Computed values

* TlSbZr2O6 (No. 38): PBEsol (remark: doubtful) mh* (harmonic average over directions) 0.792 m_e
* InAlN2 (P3m1): rev-vdW-DF2 calculated band gap 0.82 eV [experiment: Al0.5In0.5N (alloy, wurtzite, P63mc): optical gap = 2.56 eV (film, sputtered on sapphire, degenerate n-type 10^20-10^21 cm-3, Burstein-Moss shifted)]
* SnGeSi4N8 (Pm): GFN1-xTB (tight binding) average electron effective mass 1.51 m_e
* YNi5 (P6/mmm), +3% biaxial strain in the (0001) plane: PBEsol a 4.953 Å, c-axis lattice parameter 3.818 Å, density 7.827 g/cc, average nearest-neighbor distance 2.464 Å, shortest bond length from Y to its first coordination sphere 2.860 Å, largest Y–ligand distance in the first coordination shell 3.127 Å [experiment: unstrained YNi5 (CaCu5 type, P6/mmm): density = 7.76 g/cm³ (X-ray density from lattice constants); unstrained YNi5 (hexagonal, P6/mmm): a = 4.893, c = 3.975 Å]